Calculated properties

When Co at the Ge position (CoGe) in zinc-blende GeSi [F-43m, cubic] is calculated with r2SCAN with HSE06 band edges (remark: less sure for a partly filled d or f shell; this method missed its lab check), the transition level above valence band (0/-1) is 0.68 eV and the transition level below conduction band (0/-1) is 0.41 eV. We ran transition-state theory on optB88-vdW//r2SCAN+rVV10 on the reaction O-[C4H13NSi]* + MoO2Cl2 → O-MoOCl2(O[C4H13NSi])* at a full inhibitor layer of bis(dimethylamino)dimethylsilane (bound by SiMe2(NMe2)2 + 2 H* → SiC4H13N* + C2H7N; 2.0 per nm²), less one molecule per cell, on amorphous WO3 with 4.1 OH/nm² (model of the native oxide on W) (lateral cell area 1.46 nm², under 10 Pa of gas) (remark: not checked against measurements; one patch of a glass that a learned potential made; the product can fall back, so it assumes a further step that takes 1 s; with estimated vibrations) and found that its log10 of the net rate per site in s⁻¹, ignoring competing reactions (250 °C) is -11.7, its log10 of the net rate per site in s⁻¹, ignoring competing reactions (400 °C) is -12.2 and its log10 of the net rate per site in s⁻¹, ignoring competing reactions (550 °C) is -12.5. When the reaction [C5H6O2]H* + Hf(NEtMe)4 → [C5H6O2]Hf(NEtMe)3* + HNEtMe (Hf(NEtMe)4 = tetrakis(ethylmethylamido)hafnium) at a full inhibitor layer of acetylacetone (enol) (bound by Hacac → C5H7O2* + ½ H2; 2.5 per nm²) on Ru(0001) (clean surface) (lateral cell area 1.57 nm², under 10 Pa of gas) is calculated with transition-state theory on optB88-vdW//r2SCAN+rVV10 (remark: not checked against measurements; the top may be a constrained point on the way into the layer; with estimated vibrations), the Arrhenius activation energy of the reaction from the adsorbed state (250 °C) is 0.52 eV, the log10 of the rate constant of the reaction from the adsorbed state in s⁻¹ (250 °C) is 4.7, the log10 of the reverse rate constant in s⁻¹ (250 °C) is 2.8 and the log10 of the reaction probability per collision (250 °C) is -3.2. When an O atom (neighbours Ga at 1.86 Å (which has 5 O), Zn at 1.91 Å (4 O), In at 2.06 Å (5 O); 2.53 Å from the defect) at an O vacancy (charge +2; the missing O was bonded to 1 In and 2 Ga; nearest metals In at 1.8 Å, Ga at 1.9 Å, Ga at 2.2 Å, Ga at 3.5 Å and Zn at 3.7 Å) in amorphous 1:2:1 indium-gallium-zinc oxide is calculated with HSE06 ΔSCF on r2SCAN geometries (remark: not checked against measurements; a learned potential made the glass; includes a lasting rearrangement of the glass; without the cell's charged background, about 0.2 eV higher per unit of positive charge), the core-level O 1s binding-energy shift (relative to its element's mean in the defect-free film) is -0.51 eV. When a substrate-free HfO2 film 6 cation layers thick, cut parallel to the (010) plane of the monoclinic P21/c crystal (26 Å² surface cell, 2 H2O added to each of the top and bottom faces) is calculated with HSE06 on r2SCAN+rVV10 geometries (remark: this method missed its lab check; sensitive to the arrangement of H; the k-mesh can miss a band edge), the ionisation energy (from the bulk band edge, mean of both faces) is 6.69 eV. We ran HSE06 on r2SCAN geometries on an O atom (bonded to 2 In, 1 Ga and 1 Zn; to 1 In, 1 Ga and 2 Zn without the defect; 3.28 Å from the defect) at interstitial H (charge -1; as a hydroxyl; nearest metals Ga at 2.4 Å, Zn at 2.4 Å, Zn at 2.6 Å, Zn at 2.7 Å and Zn at 2.9 Å) in amorphous 2:1:2 indium-gallium-zinc oxide (remark: such values missed their lab check; a learned potential made the glass; metals trap two of the electrons, and in HSE06 such forms are almost never as stable as charge +1; includes a lasting rearrangement of the glass) and found that its quadrupole coupling C_Q of ¹⁷O is 3.57 MHz. We ran ωB97M-V//ωB97X-D3(BJ) on gas-phase negative ion formation via e⁻ + Ga(O)H → GaO + H⁻ (remark: not checked against measurements) and found that its thermochemical threshold energy at 0 K is 2.17 eV. When an In atom (with a share of the trapped electrons; neighbours O at 2.15, 2.21, 2.21 and 2.25 Å; nearest metal In at 3.01 Å; 1.31 Å from the defect) at an O vacancy (charge 0; the missing O was bonded to 3 In; nearest metals In at 1.3 Å, In at 1.9 Å, In at 2.6 Å, In at 3.6 Å and Zn at 3.8 Å) in amorphous 3:1:2 indium-gallium-zinc oxide is calculated with HSE06 ΔSCF on r2SCAN geometries (remark: not checked against measurements; a learned potential made the glass), the core-level In 3d binding-energy shift (relative to its element's mean in the defect-free film) is -0.29 eV. We ran ωB97M-V without VV10//ωB97X-D3(BJ) on gaseous SnH(OH)3 (name: hydridotrihydroxotin) and found that its dipole moment is 0.48 D. We ran PBE0-D3(BJ)//ωB97X-D3(BJ) on the gas-phase dissociative electron attachment e⁻ + PbMe2 → PbMe⁻ + CH3 (remark: not checked against measurements) and found that its thermochemical threshold energy at 0 K is 1.16 eV. When N* on Rh(111) with 9.9 pre-adsorbed O* per nm² (simulation cell of 1.01 nm² in the surface plane) is calculated with rev-vdW-DF2 (remark: this method missed its lab check on clean surfaces; the layer rearranges into a higher form than its reference, and a lower one may exist; the search may have missed a lower arrangement of the layer), the formation energy (against NH3(g) and H2(g)) is 1.98 eV and the change in adsorption energy from the clean surface (positive if weaker) is 1.63 eV. We ran HSE06 on r2SCAN geometries on interstitial Cu at the prismatic stacking fault on (11-20) in gallium nitride (GaN) [P63mc, hexagonal] (1/2[1-101] shift, net charge +1 in units of the elementary charge) (remark: not checked against measurements) and found that its segregation energy (on the lowest site in the fault, negative if bound) is -2.427 eV. We ran rev-vdW-DF2//r2SCAN+rVV10 on the etch step (*N)3SiF + HF(g) + H2O(g) → (*N)2SiF2 + *NH + H2O(g) (HF breaking the Si-N back bond, with H2O as the proton's relay) on amorphous Si3N4 surface with 4.3 F/nm² and 4.3 NH/nm² (Si center, neighbors before reaction F (1.58 Å), N (1.73 Å), N (1.77 Å) and N (1.80 Å), scission of the 1.77 Å bond, 1.16 nm² cell) (remark: not checked against measurements; a better way to the gas may need less; its edge-sharing tetrahedra may be unusually reactive; one patch of a glass that a learned potential made; one site of one small amorphous model; the surface is metastable, as it has a lower form) and found that its desorption energy of the gaseous product is 0.38 eV. We ran RPBE on rescaled r2SCAN geometries on a free-standing 1.81 nm thick (110) film of molybdenum disilicide (MoSi2) [I4/mmm, tetragonal] (8 atomic layers thick, top surface covered by an ordered hydrogen overlayer at 5.6 atoms nm⁻², T = 300 K, current ∥ [1-1-1]) (remark: not checked against measurements) and found that its ballistic conductance per width is 5.63 G₀/nm, its ballistic conductance per cross-sectional area is 0.239 ×10¹⁵ S/m², its ratio to the bulk's ballistic conductance per area is 1.64, its ratio to the bulk's conductivity (at the same constant relaxation time) is 1.18 and its ratio to the clean film's ballistic conductance (along the same crystal direction) is 0.821. When SiC [P63mc] (4H polytype, in compression along [2-1-10], other stresses relaxed) is calculated with GGA-PBEsol, the true compressive stress (at 0.8% compressive strain) is 3.80 GPa, the true compressive stress (at 2% compressive strain) is 9.82 GPa, the true compressive stress (at 4% compressive strain) is 20.7 GPa, the true compressive stress (at 6% compressive strain) is 32.5 GPa, the true compressive stress (at 8% compressive strain) is 45.8 GPa and the true compressive stress (at 10% compressive strain) is 60.4 GPa. We ran B2GP-PLYP-D3(BJ)//ωB97X-D3(BJ) on OsO2F → OsO2 + F (gas phase) (remark: not checked against measurements) and found that its bond dissociation energy at 0 K is 5.04 eV. When H(ads) on Mo(110) predosed with H to 9.1 atoms per nm² (simulation cell of 1.75 nm² in the surface plane) is calculated with rev-vdW-DF2 (remark: this method missed its lab check on clean surfaces; the clean surface's cell may differ in width), the change in adsorption energy from the clean surface (positive if weaker) is -0.04 eV. We ran r2SCAN+rVV10 on the band of the bend of OH bonded to three Al (the lower in wavenumber of 2 such; 7 modes per cell) on chlorinated α-Al2O3(0001), with 5.1 terminal Cl and 5.1 bridging OH per nm² (lateral cell size 1.4 nm²) (remark: such values missed their lab check in r2SCAN+rVV10; less sure, as it couples to atoms that were held) and found that its harmonic wavenumber of the band's lowest mode is 687 cm-1 and its harmonic wavenumber of the band's highest mode is 725 cm-1. We ran G0W0 from r2SCAN + r2SCAN relaxation energies on Bi at the P position (BiP) in GaAl3P4 [P-43m, cubic] (alloy with an ordered atomic arrangement) (remark: spin-orbit coupling matters here, and is left out; not converged with the cell's size; not checked against measurements) and found that its transition level above valence band (+1/0) is 0.24 eV. We ran r²SCAN on a Ga atom (bonded to 4 O; 3.51 Å from the defect) at interstitial H (charge +1; as a hydroxyl; nearest metals Ga at 2.5 Å, Zn at 2.5 Å, Zn at 2.5 Å, Zn at 2.6 Å and Ga at 3.0 Å) in amorphous InGaZnO4 (remark: such values missed their lab check; a learned potential made the glass) and found that its quadrupole coupling C_Q of ⁷¹Ga is 9.4 MHz and its field-gradient asymmetry η is 0.77. When the (213) face of niobium trialuminide (NbAl3) [I4/mmm, tetragonal] (outer planes as cut: Al/Nb/Al/Al at depths of 0.0/0.4/0.7/1.1 Å, axes: 3.8 × 3.8 × 8.6 Å) is calculated with r2SCAN+rVV10//rev-vdW-DF2 (remark: not checked against measurements), the work function is 4.3 eV. When a C atom (bonded to O and 2 C; one of 2 alike) of intact adsorbed acetylacetone (enol) on bare GaAs(110) (coverage 0.74 per nm²) is calculated with HSE06 ΔSCF on r2SCAN+rVV10 geometries (remark: not checked against measurements; less sure, as electrons probably drifted into a level that the hole pulls down), the core-level C 1s binding-energy shift (relative to C bonded to O and 2 C in gaseous Hacac, 1.25, 1.43 and 1.50 Å from its heavy neighbours) is -0.86 eV. When the gas-phase dissociative electron attachment e⁻ + WF4(OH) → WF4⁻ + OH is calculated with B2GP-PLYP-D3(BJ)//ωB97X-D3(BJ) (remark: not checked against measurements), the thermochemical threshold energy at 0 K is 2.01 eV. When the gas-phase dissociative electron attachment e⁻ + HfI(NMe2) → HfI⁻ + NMe2 is calculated with CCSD(T)//ωB97X-D3(BJ) (remark: not checked against measurements), the thermochemical threshold energy at 0 K is 3.43 eV. We ran LDA on r2SCAN+rVV10 geometries on a slab model of the tetragonal ZrO2 (110) surface (P42/nmc, free-standing, 6 cation layers) (indices based on a 3.6 × 3.6 × 5.2 Å unit cell, F substituted for 1 O per 26 Å² on each face, 2 F per O removed) (remark: not checked against measurements; it may have no barrier to the lower form; only metastable) and found that its surface energy (mean of both faces, relative to the crystal and free HF and H2O at 0 K) is 0.4 J/m2, its energy relative to the bulk monoclinic (P21/c) phase and free HF and H2O at 0 K is 169.4 meV per cation, its energy change from the bare film (per O replaced by 2 F, taking up HF and giving off H2O, negative if favorable) is -2.866 eV and its magnitude of the difference between its faces' vacuum levels is 0.04 eV. We ran r2SCAN+rVV10 on HfCl4 adsorbed on a full inhibitor layer of diethyl sulfide (bound by Et2S → C4H9S* + ½ H2; 2.7 per nm²), less one molecule per cell, on Cu(111) (clean surface) (lateral cell area: 1.48 nm²) (remark: not checked against measurements) and found that its molecular adsorption energy (negative if bound) is -1.58 eV. When gaseous SiHMe (name: hydrido(methyl)silicon) is calculated with binary-encounter-Bethe (BEB) theory on Hartree-Fock orbitals with an ωB97M-V threshold (remark: not checked against measurements), the total electron-impact ionization cross section at 70 eV is 7.28 Å², the total electron-impact ionization cross section at 100 eV is 6.76 Å², the total electron-impact ionization cross section at 200 eV is 5.02 Å², the total electron-impact ionization cross section at 500 eV is 2.80 Å² and the total electron-impact ionization cross section at 1000 eV is 1.66 Å². When a Si atom (bonded to 2 H and 2 I) of intact adsorbed SiH2I2 on bare CoSi2(111), ending in a Si-Co-Si trilayer (coverage 0.91 per nm²) is calculated with PBEsol ΔSCF on r2SCAN+rVV10 geometries (remark: not checked against measurements; at best metastable, as a reacted form is lower), the core-level Si 2p3/2 binding-energy shift (relative to Si bonded to 2 H and 2 I in gaseous SiH2I2, after adding the adsorbate-free surface's work function) is -1.78 eV. We ran LAK on a TiN(001)/a-Al2O3/TiN(001) stack (interface ID: 1) (remark: one small model of the interface; the same calculation in HSE06 failed its lab check on electron barriers) and found that its hole barrier from the Fermi level to the oxide's VBM is 4.20 eV. We ran r2SCAN + SOC + Boltzmann transport with a constant mean free path on Pd5TlSe [P4/mmm, tetragonal] (r2SCAN-relaxed structure) (remark: the same calculation in r2SCAN missed its lab check) and found that its ordinary weak-field Hall coefficient at 295 K (negative if electron-like) (field along a) is -3.89 ×10⁻¹⁰ m³/C, its ordinary weak-field Hall coefficient at 295 K (negative if electron-like) (field along c) is -3.96 ×10⁻¹⁰ m³/C and its ordinary weak-field Hall coefficient at 295 K (negative if electron-like) (averaged over directions) is -3.91 ×10⁻¹⁰ m³/C. When a surface Ru atom (bonded to 6 Al and 4 Ru, and to Zr of the adsorbate; 0.2 Å below the adsorbate-free surface's top heavy atom) beside intact adsorbed ZrCl4 on bare RuAl(110) (coverage 1.00 per nm²) is calculated with r2SCAN on r2SCAN+rVV10 geometries, the Bader charge of Ru (ground state) is -2.06 e and the Bader charge of Ru (with the core hole, counting its charge) is -1.97 e. We ran RPBE on aluminum (Al) [Fm-3m, cubic] (pure shear stress on the (111) plane in the [11-2] direction) and found that its true shear stress (at 1.4% shear strain) is 0.37 GPa, its true shear stress (at 3.5% shear strain) is 0.90 GPa, its true shear stress (at 7% shear strain) is 1.75 GPa, its true shear stress (at 10.5% shear strain) is 2.34 GPa and its true shear stress (at 14% shear strain) is 2.75 GPa.